{"compound": "Ru(0001)-(2×2) with 0.25 ML of O in hcp sites", "system": "C atom (bonded to 3 H and C; 2.9 Å above the adsorbate-free surface's top heavy atom; one of 2 alike) of intact adsorbed SiH2(NEt2)2, surface coverage 0.57 nm⁻²", "method": "r2SCAN ΔSCF on r2SCAN+rVV10 geometries", "remark": "not checked against measurements; partly dissociated, with a bond stretched by over 18%; at best metastable, as a reacted form is lower; a bond of the surface opens", "core-level C 1s binding-energy shift (relative to C bonded to 3 H and C in gaseous SiH2(NEt2)2, after adding the adsorbate-free surface's work function) [eV]": 0.04, "initial-state part of the C 1s shift (relative to C bonded to 3 H and C in gaseous SiH2(NEt2)2, after adding the adsorbate-free surface's work function) [eV]": 1.66, "final-state (screening) part of the C 1s shift (relative to C bonded to 3 H and C in gaseous SiH2(NEt2)2, after adding the adsorbate-free surface's work function) [eV]": -1.62}